Computed values

optB88-vdW//r2SCAN+rVV10 gives tricarbonyl(trimethylenemethane)ruthenium adsorbed on a full inhibitor layer of benzenethiol (bound by PhSH → C6H5* + S* + ½ H2; 1.9 per nm²), less one molecule per cell, on Ru (0001), bare (1.57 nm² periodic slab model) (remark: not checked against measurements) an E_ads of the molecule (negative = bound) of -3.11 eV.
transition-state theory on ωB97M(2)//PBE0-D3(BJ) predicts that the gas-phase reaction TeH(OMe) → Te + MeOH (remark: not checked against measurements; the products need a change of spin) has a log10 of the first-order rate coefficient at the high-pressure limit, in s⁻¹, at 200 °C of -4.9, a log10 of the first-order rate coefficient at the high-pressure limit, in s⁻¹, at 300 °C of -1.8 and a log10 of the first-order rate coefficient at the high-pressure limit, in s⁻¹, at 400 °C of 0.4.
PBE0-D3(BJ)//ωB97X-D3(BJ) predicts that the initial complex formed between WOF4 and SiH2 in the gas phase en route to the insertion product WO(SiH2F)F3 (spin singlet) (remark: not checked against measurements) has a H − H(separated reactants) at 298 K of -41.5 kJ mol⁻¹.
LDA predicts that wurtzite-type GaN with calcium substituted on 25% and silicon on 25% of the cation sites (unstressed, one Ga24Ca12Si12N48 SQS, +P to −P along the lowest unconstrained path located, 48 f.u. switched) (remark: not checked against measurements) has a polarisation switching barrier of 58.7 meV per formula unit.
DLPNO-CCSD(T)/CBS//B3LYP-D4 plus ωB97M-V/SMD solvation gives the aqueous SiH(SiH3)2–Cl + H2O reaction (Si–Cl cleavage, cluster model of Si following a halogen etch) (associative pathway in pure water, 3 extra explicit H2O) (remark: this method missed its lab check) a free energy of the pre-reaction complex with respect to the isolated reactants at 25 °C of 26.2 kJ mol⁻¹, a Gibbs free energy of the intermediate (adduct) relative to the separated reactants at 25 °C of 25.9 kJ mol⁻¹, a ΔG_TS2 (Si-Cl breaking + H transfer, T = 25 °C, relative to the free reactants) of 36.4 kJ mol⁻¹ and a Gibbs free energy change from the separated reactants to the product complex at 25 °C of 17.3 kJ mol⁻¹.
LDA on r2SCAN geometries gives the intrinsic-type stacking fault on the (111) plane of indium monophosphide (InP) (space group F-43m) a planar fault energy of 23.1 mJ/m².
r2SCAN on HSE06 geometries gives the vacancy-titanium pair (v_O–Ti_Hf) in monoclinic hafnium dioxide (charge 0, spin 1, on the O site with 3 Hf at a mean 2.08 Å, about C1 symmetry, nucleus: O with 3 Hf at 2.05 to 2.10 Å, 3.65 Å from the atom with the most spin) an eQV_zz/h at the ¹⁷O nucleus of 0.80 MHz and a Voronoi spin population of the atom of 0.032 electrons.
PBEsol ΔSCF on r2SCAN+rVV10 geometries predicts that a C atom (bonded to 3 H and Al, and to Ti of the surface) of intact adsorbed AlMe2Cl on clean TiN(100) (adsorption density 0.86 nm⁻²) (remark: its lab check passed, but had no case like this) has a BE(C 1s) relative to the Fermi edge with single-line experimental calibration of 284.41 eV.